Calculated properties

Formula & Space group & Case & Method & Remark & Result \\
\hline
Co4InO8 & F-43m & - & HSE12 & - & net magnetization 0.1 μ_B/atom \\
RbBeCl3(0 1 0) surface & Cmc21 & slab thickness = 6.9 Å & DFT (LDA) & doubtful: it includes the strain energy of another functional's geometry & surface formation energy 0.2 J m-2 \\
Zn3S2Se(11-20) surface & P3m1 & slab thickness = 5.8 Å & DFT (r2SCAN) & - & surface formation energy 0.5 J m-2 \\
Ti2VO5 & C2/c & neutral oxygen monovacancy (v(O)) (next to 2 Ti and 1 V), 32-atom supercell, referenced to the pure elements & DFT (PBEsol) & doubtful: it relaxed to a cell whose proportions differ from the given one's by over 8% & energy of formation 5.9 eV \\